Computed values

HISS run on interstitial molecular H2 in amorphous In-Ga-Zn-O with In:Ga:Zn of 2:1:2, εF at the CBM, chemical potential taken from H2 gas (remark: a learned potential made the glass; not checked against measurements) finished: standard deviation over sites beside voids of the formation energy (charge 0, where H2 stays whole) = 0.12 eV
HISS run on interstitial molecular O2 in amorphous InGaZnO4 quenched at 3 K/ps, εF at the CBM, chemical potential taken from O2 gas (remark: a learned potential made the glass; not checked against measurements, and a related check on crystals missed; without dispersion) finished: standard deviation over sites beside voids of the formation energy (charge 0) = 0.25 eV, standard deviation over sites beside voids of the formation energy (charge -1) = 0.25 eV, standard deviation over sites beside voids of the formation energy (charge -2) = 0.36 eV